DFT results

HSE06+D3 predicts that Si20H46N2O2Zn2 [P-1] has a density ρ of 1.301 g/cc, an average nearest-neighbor distance ⟨d_NN⟩ of 1.515 Å, a lattice parameter a of 10.04 Å, a unit cell dimension b of 10.96 Å, a c-axis length of 11.20 Å and an average distance from the Si site to the atoms in its nearest-neighbour shell of 1.587 Å.